DFT results

| Compound | Space group | System | Method | Remark | E_surf [J/m2] | expt. |
|---|---|---|---|---|---|---|
| rhombohedral lithium niobium bismuth oxide Li2NbBiO6 | R-3 | (11-20) surface, slab thickness = 7.8 Å | DFT-r2SCAN | - | 1.17 | - |
| tetragonal intermetallic Fe3MnPtNi | P4mm | (110) surface, slab thickness = 5.4 Å | MACE-MPA-0 (machine-learned potential) | - | 2.24 | - |
| rhombohedral GeC | R-3m | (11-20) surface, slab thickness = 16.3 Å | DFT-PBEsol | doubtful: it includes the strain energy of another functional's geometry | 1.52 | - |
| trigonal B2AsSb | P3m1 | (11-20) surface, slab thickness = 3.6 Å | PBEsol+D3(BJ) | doubtful: it includes the strain energy of another functional's geometry | 1.30 | - |
| cubic Cs3AlF6 | - | (110) surface, slab thickness = 9.8 Å | r²SCAN+rVV10 | - | 0.42 | - |
| monoclinic BiSbSeTe2 | Cm | (010) surface, slab thickness = 4.3 Å | TPSS | doubtful: it includes the strain energy of another functional's geometry | 0.17 | - |
| tetragonal lutetium niobium oxide LuNbO4 | I41/amd | (110) surface, slab thickness = 5.0 Å | DFT-r2SCAN | doubtful: it includes the strain energy of another functional's geometry | 0.94 | - |
| W5Mo | Cmmm | (010) surface, 4.5 Å film | DFT-PBEsol | - | 3.36 | - |
| HfNbN2 | P-3m1 | (11-20) surface, 7.5 Å film | DFT-r2SCAN | doubtful: it includes the strain energy of another functional's geometry | 2.67 | - |
| monoclinic yttrium niobium oxide YNbO4 | P2/c | (001) surface, slab thickness = 7.9 Å | SevenNet-l3i5 (machine-learned potential) | - | 0.78 | - |
| collapsed tetragonal CaFe2As2 | - | (101) surface, slab thickness = 3.7 Å | DFT-PBEsol | doubtful | 1.41 | - |
| hexagonal intermetallic Zr3Al | P63/mmc | (0001) surface, slab thickness = 5.0 Å | optB86b-vdW | doubtful: it includes the strain energy of another functional's geometry | 1.87 | - |
| orthorhombic HfSiO4 | Cmmm | (010) surface, slab thickness = 13.0 Å | PET-OMat-S+D3(BJ) (machine-learned potential) | - | 1.53 | - |
| trigonal Ge4Si3C | P3m1 | (11-20) surface, slab thickness = 7.5 Å | DFT-PBEsol | - | 0.70 | - |
| trigonal InBNP | P3m1 | (11-20) surface, slab thickness = 6.8 Å | PW91 | doubtful: it includes the strain energy of another functional's geometry | 0.68 | - |
| rock-salt RbBr | Fm-3m | (001) surface, 17.0 Å film | DFT-PBEsol | - | 0.10 | - |
| tetragonal niobium antimonide Nb5Sb4 | I4/m | (001) surface, slab thickness = 3.6 Å | DFT-PBEsol | doubtful: it includes the strain energy of another functional's geometry | 1.67 | - |
| wurtzite InAs | P63mc | (10-10) surface, slab thickness = 11.3 Å | DFT-PBE | - | 0.38 | InAs (F-43m): surface energy = 0.43 J/m² (single crystal, (110) face, indentation) |
| Nb | - | (111) surface, slab thickness = 4.8 Å | DFT-PBE | doubtful: it includes the strain energy of another functional's geometry | 2.39 | Nb (Im-3m): mean surface energy = 2.1 J/m² (high temperature, printed temperature unit doubtful) |
| orthorhombic intermetallic CaMg | Cmmm | (100) surface, slab thickness = 3.9 Å | PBE+D3 | doubtful: it includes the strain energy of another functional's geometry | 0.68 | - |
| α-Cr | - | (001) surface, slab thickness = 7.0 Å | MEAM (force field) | - | 2.36 | Cr (Im-3m): mean surface energy = 2.3 J/m² (at the melting point) |
| chalcopyrite MgSiN2 | I-42d | (110) surface, 9.8 Å film | DFT-r2SCAN | doubtful: it includes the strain energy of another functional's geometry | 2.28 | - |
| orthorhombic tantalum oxide Ta2O5 | Pmmn | (010) surface, slab thickness = 13.1 Å | DFT-PBE | - | 0.61 | - |
| cubic platinum nickel silicide PtNiSi | F-43m | (110) surface, slab thickness = 3.9 Å | DFT (LDA) | doubtful: it includes the strain energy of another functional's geometry | 2.12 | - |